Calculations on the reaction [C11H19O2]* + HfCp(NMe2)3 → NMe2* + [C11H19O2]Hf(C5H5)(NMe2)2* (HfCp(NMe2)3 = (cyclopentadienyl)tris(dimethylamido)hafnium) at a full inhibitor layer of 2,2,6,6-tetramethyl-3,5-heptanedione (enol) (bound by Hthd + OH* → C11H19O2* + H2O; 1.4 per nm²), less one molecule per cell, on amorphous SiO<sub>2</sub> surface with an OH density of 4.1 nm⁻² (1.45 nm² supercell, gas pressure 10 Pa) with transition-state theory on HSE06-D3(BJ)//r²SCAN+rVV10 (remark: not checked against measurements; an unconfirmed saddle; one patch of a glass that a learned potential made; other bonds change too; the slab has a lower form; with estimated vibrations) yield a log10 of the net rate per site in s⁻¹ at 150 °C, for this reaction in the absence of competing ones of -32.0, a log10 of the net rate per site in s⁻¹ at 250 °C, for this reaction in the absence of competing ones of -26.8 and a log10 of the net rate per site in s⁻¹ at 350 °C, for this reaction in the absence of competing ones of -23.3.